Computed values

Within rev-vdW-DF2, the band of the rock of CH3 bonded to Si (mixed with the antisymmetric Si-C stretch of CH3 bonded to Si; the 2nd highest in wavenumber of 3 such; 2 modes per cell) at the reacting site before the step O-SiMe3* + ZrCp(NMe2)3 → O-Zr(C5H5)(NMe2)2* + SiMe3(NMe2) (earlier: SiMe3(NMe2) binds at O-H and loses NMe2 as HNMe2) on low-cristobalite SiO2(101) (single-silanol coverage: 4.9 nm⁻²) (slab model with a cell area of 1.6 nm²) (remark: not checked against measurements) is found to have an out-of-plane IR intensity per cell of 0.2 km/mol.
The band of the Si-O stretch of O bonded to Ga and Si (mixed with the scissor of SiH2 bonded to two O; one mode per cell) at the reacting site after the step O-SiH3* + H2O → O-SiH2(OH)* + H2 (earlier: SiH3(NiPr2) binds at O-H and loses NiPr2 as HNiPr2) on amorphous InGaZnO4 with 6.9 OH per nm² (1.2 nm² cell) was studied in DFT-PBEsol (remark: not checked against measurements; one small patch, and a learned potential made the glass; the product may have lower forms), where its out-of-plane IR intensity per cell equals 2.8 km/mol.
The band of the C-H stretch of CH2 bonded to two C (the lower in wavenumber of 2 such; one mode per cell) at the reacting site after the step Ru(chd)(CO)3 → Ru(chd)(CO)2* + CO (chd = 1,3-cyclohexadiene) on β-Si3N4(0001) with 6.0 NH2 and 6.0 NH per nm² (1.5 nm² cell) was studied in rev-vdW-DF2 (remark: not checked against measurements; the product may have lower forms), where its out-of-plane IR intensity per cell equals 0.6 km/mol.
The band of the rock of SiH3 bonded to C (mixed with the bend of SiH bonded to C and two Si; the higher in wavenumber of 2 such; one mode per cell) at the reacting site after the step SiH4(g) → SiH3* + H* (at the two atoms of one dimer (bare Si and bare C)) on clean Si(001)-2×1 (2.4 nm² cell) was studied in rev-vdW-DF2 (remark: not checked against measurements; another conformer than in r2SCAN+rVV10; the product may have lower forms), where its out-of-plane IR intensity per cell equals 2.0 km/mol.
Within r2SCAN+rVV10, the band of the antisymmetric C-H stretch of CH3 bonded to N (mixed with the C-H stretch of CH3 bonded to N; the 3rd highest in wavenumber of 3 such; 2 modes per cell) at the reacting site after the step Hf(NMe2)4 → Hf(NMe2)3* + NMe2* on ruthenium(0001) carrying a quarter monolayer of oxygen in hcp hollows, (2×2) (slab model with a cell area of 1.0 nm²) (remark: not checked against measurements; the product may have lower forms) is found to have an out-of-plane IR intensity per cell of 5.8 km/mol.
Within rev-vdW-DF2, the band of the bend of OH bonded to two Hf (the higher in wavenumber of 2 such; 3 modes per cell) at the reacting site before the step N-H* + MoO2Cl2 → N-MoO2Cl* + HCl on m-HfO2(001), aminated, with bridging NH2 and bridging OH densities of 3.8 and 3.8 per nm² respectively (slab model with a cell area of 1.1 nm²) (remark: not checked against measurements) is found to have an out-of-plane IR intensity per cell of 1.2 km/mol.